First-principles data

| crystal | symmetry | case | theory | mean atomic volume [Å3/atom] |
|---|---|---|---|---|
| Mg₂CdZn₂Se₅ | I-4m2 | - | PBEsol | 25.0 |
| VW | Pm-3m | - | PBEsol | 14.2 |
| CoPtNi3Al5 | I4mm | - | MACE-MPA-0 (machine-learned potential) | 12.4 |
| Ti₂InN | P6₃/mmc | - | PBEsol | 14.0 |
| B₅P₂AsSb₂ | R3m | R3m order with 25% unlike pairs | PBEsol | 14.5 |
| UO₂H₂ | R-3m | - | LDA | 14.1 |
| CuMn2Se4 | Fd-3m | spins parallel | PBEsol | 18.4 |
| HfTiNi₂Ge₄ | P4mm | - | r2SCAN | 15.1 |